First-principles data

formula	system	theory	remark	band centre of the minority-spin Mn d states in the conduction band above the VBM [eV]	bottom of the minority-spin Mn d level in the conduction band above the valence band edge [eV]	top of the spin-minority Mn d states lying in the conduction band relative to the valence band maximum [eV]	occupancy of the minority-spin Mn d level in the conduction band [%]	Mn site projection of the spin-minority Mn d-derived conduction-band state [%]
Mn-doped SiGe (F-43m, 7.3×10²⁰ cm⁻³, 3.12% of Ge sites substituted)	long-range-ordered alloy, regularly spaced neutral dopants, constrained to the pristine r2SCAN cell, no SO coupling	TASK on r2SCAN geometries	not checked against measurements; its carriers are neither clearly free nor bound; the valence band edge is ill-defined	1.88	1.08	2.71	0.0	43
GaN (P63mc) with Mn on 2.78% of the Ga sites (1.2×10²¹ cm⁻³)	periodic array of neutral dopants, at the undoped r2SCAN lattice, site symmetry 3m, no spin-orbit coupling	DFT-r2SCAN	not checked against measurements	3.86	3.59	4.47	0.0	76